DFT results

According to DFT-HSE06, Ti3Fe2Ru4Si3 in Imm2 has a calculated band-gap energy of 1.2 eV.

According to DFT-HSE06, ReLa2LiO6(010) in P21/c, #14 (11.3-Å-thick slab) has a valence band maximum below the vacuum level of 4.6 eV.

According to DFT-HSE06, a Ta substitutional on Nb (Ta_Nb) in Nb2ZrK3O9 in P-3m1, #164 (substituted fraction x = 1/6) has a substitution energy of -0.8 eV.

According to r2SCAN50, an Ag substitutional on Cd (Ag_Cd) in Cd2MgO3 in Cmc21, #36 (substituted fraction x = 1/12) has a calculated largest energy gap near the Fermi level of 4.824 eV, a calculated E_gap (HOMO-LUMO) of 4.824 eV, a total magnetic moment per cell of 1 Bohr magnetons and a maximum local spin moment of 0.541 Bohr magnetons.

According to optB86b-vdW, AlGaAu2Ba(100) in P4/nmm, #129 (9.2-Å-thick slab) (remark: doubtful: it includes the strain energy of another functional's geometry) has a surface energy σ of 0.9 J m⁻².

At the DFT-r2SCAN level, lanthanum orthoantimonate(001) in C2/c, #15 (4.1-Å-thick slab) shows a valence band maximum below the vacuum level of 5.6 eV.

When bulk Te (P3121) is measured, the band gap is 0.33 eV. According to DFT-r2SCAN, the (010) surface of Te in P212121 (8.5 Å film) has a calculated band-gap energy of 0.8 eV.

According to DFT-HSE06, Zn2Hg2SSeTe2 in Pmm2 (remark: doubtful: it includes the strain energy of another functional's geometry) has a ΔH_mix relative to Zn4SSeTe2 (P-4m2) and Hg4SSeTe2 (P-4m2) of 13.07 meV/atom.

According to DFT-HSE06, a neutral Cd interstitial in Pb2CdSSe2 in Imm2 (30-atom cell) has a calculated largest energy gap near the Fermi level of 0.284 eV and a calculated E_gap (HOMO-LUMO) of 0.284 eV.

At the vdW-DF2 level, the (11-20) surface of NaFeO6I in P312 (5.0 Å film) shows a total magnetic moment per atom of 0.2 μB per atom.

At the rVV10 level, a Pb substitutional on Ga (Pb_Ga) in GaSBr in Pmn21, #31 (substituted fraction x = 1/8) shows a total magnetic moment per cell of 0.941 Bohr magnetons and a maximum local spin moment of 0.273 Bohr magnetons.

According to DFT-HSE06, Cu2HgSnSeS3 in Cm (remark: doubtful: it includes the strain energy of another functional's geometry) has a ΔH_mix relative to Cu2HgSnSe4 (I-42m) and Cu2HgSnS4 (I-42m) of 3.294 meV/atom.

At the r2SCAN+SOC level, Pt2LaMg2(100) in I4/mmm, #139 (4.1-Å-thick slab) (remark: doubtful) shows a density of states N(E) averaged over approximately EF ± 0.2 eV of 0.554 states/eV per atom.

At the vdW-DF-cx level, Al2Ni(100) in Immm, #71 (7.8-Å-thick slab) shows a calculated band-gap energy of 0.0 eV.

At the DFT-r2SCAN level, a neutral missing Rb atom (v_Rb) in LuRbO2 in P63/mmc, #194 (32 atoms/cell) shows an average outward breathing displacement of the defect's nearest neighbours of 0.085 angstrom and a largest host-atom relaxation distance of 0.088 angstrom.

According to r2SCAN+rVV10, a neutral Li interstitial (Li_i) in CaB2NbO6 in R-3, #148 (40 atoms/cell) has a density of states N(E) averaged over approximately EF ± 0.4 eV of 0.640 states/eV per atom.